First-principles data

compound	space group	system	lab value	theory	remark	computed band gap [eV]
zircon-type HfSiO₄ (110) surface	-	d_slab = 9.4 Å	bulk HfSiO4 (amorphous): band gap 6.0 eV	HSE06@PBE	-	6.17
Fe₂CoPt	Cmcm	-	-	r²SCAN	-	0.00
CaCdSbI	Pmm2	-	-	GGA-PBE	-	1.11
Zr4Co4Bi3Sb	P-43m	-	-	GGA-PBEsol	-	0.99
rock salt SnTe (001) surface	-	d_slab = 9.4 Å	bulk SnTe (Fm-3m): band gap 0.18 eV	HSE06	-	0.50
In4Te3S	Pm	-	-	LDA	doubtful: the gap is so narrow that the bands may be crossed or inverted	0.12
PtCdAl₄	R3̄m	-	-	GGA-PBEsol	-	0.00
β-Ge₃N₄ (0001) surface	P6₃/m	d_slab = 4.7 Å	-	GGA-PBE	-	0.40
HfNbN₂	P6̄m2	-	-	SCAN	-	0.00
CdSiAs₂	-	(112̄0) surface slab, ~8 Å thick, indexed on the ordered crystal's axes, outermost As replaced by Bi	-	GGA-PBE	-	0.24
Mg₃SSeTe (112̄0) surface	P3m1	d_slab = 10.6 Å	-	GGA-PBE	-	2.21
BAlN₂ (100) surface	Pmn2₁	d_slab = 7.1 Å	-	GGA-PBEsol	-	2.93
MnP	-	(100) surface slab, thickness ≈ 10 Å	-	r²SCAN	-	0.00
NaLiNb₂O₆	R3	-	-	PBE0@PBE	-	6.73
MoRu (112̄0) surface	P6̄m2	d_slab = 12.3 Å	bulk Mo0.5Ru0.5 (alloy): band gap 0 eV (a metal, no gap)	revPBE	-	0.00
quartz (SiO₂)	P3₂21	-	band gap 8.9 eV (α-quartz)	GLLB-SC	-	9.80
InGa₃P₄	Cm	-	-	HSE06@PBE	-	1.67
PdNi2	P-3m1	(11-20) surface, 6.6 Å film	-	revPBE	-	0.00
YSc₂Al₂GaN₆	C2	-	-	LDA	-	1.02
ZrO₂	-	(100) surface slab, approx. thickness 9 Å, Hf instead of the outermost Zr	-	GGA-PBE	-	3.07
chalcopyrite MgSiN2	I-42d	(110) surface, 8.2 Å film	bulk MgSiN2 (Pna21): band gap 5.6 eV (X-ray emission and absorption)	GGA-PBE	-	2.45
VWO₄	Pc	-	-	WC	-	0.00
ScAlN₂	Cm	-	-	rev-vdW-DF2	-	1.71
SrF₂	-	(111) surface slab, approx. thickness 10 Å, H instead of the outermost F	-	revPBE	-	4.47